formula	symmetry	case	functional	remark	result
cubic potassium hexafluoronickelate(IV) (K2NiF6)	Fm-3m	(110)-oriented surface, film thickness 11.4 Å	MS1	-	conduction band minimum below the vacuum level 5.9 eV
monoclinic ordered W0.5Mo0.5S0.5Se1.5	P21/m	-	PET-MAD-S 1.6+D3(BJ) (machine-learned potential)	-	volume 20 Å^3/atom
monoclinic ordered BaN3Br0.5Cl0.5	Pm	-	RS-DDH	-	median optical transition energy 10.50 eV
orthorhombic CdHg2Te3	Pmm2	selenium incorporated on the tellurium sublattice (site 2 of 4), 1 of 12 replaced	SCAN+rVV10	-	energy of substitution 0.0 eV
cubic rubidium magnesium chloride (RbMgCl3)	Pm-3m	-	HSE06	-	unit-cell parameter a 5.025 angstrom
hexagonal Sc8Te (10-10) surface	P-62m	film thickness 21.7 Å	LDA	-	computed band-gap energy 0.0 eV
vanadium diselenide (VSe2)	-	two-dimensional structure	optPBE-vdW	-	conduction band minimum below the vacuum level 5.5 eV
trigonal Co7Ni2	P-31m	-	r²SCAN	-	electronic DOS in a window of about ±0.2 eV centered on the Fermi energy 0.894 states/eV per atom; spin polarization P close to the Fermi level -71.06 %; highest spin magnetic moment among all atomic sites 2.012 Bohr magnetons
rhombohedral Cd2In2O5 (11-20) surface	R3m	film thickness 5.3 Å	r2SCAN+D3(BJ)	doubtful: it includes the strain energy of another functional's geometry	E_surf 1.2 J m-2
monoclinic Ga7PAs6	Cm	neutral gallium-site vacancy (site 6 of 7), simulation box of 42 atoms	LDA	doubtful	total magnetization of the cell 0.140 Bohr magnetons; highest spin magnetic moment among all atomic sites 0.028 Bohr magnetons
triclinic silver metavanadate (AgVO3)	P1	gold incorporated on the silver sublattice (site 2 of 4), 1 of 8 replaced	HSE06	doubtful: it includes the strain energy of another functional's geometry	energy of substitution 1.1 eV
YFeB	P4/nmm	(100) surface, 12.3 Å film	HSE06	-	computed band-gap energy 0.0 eV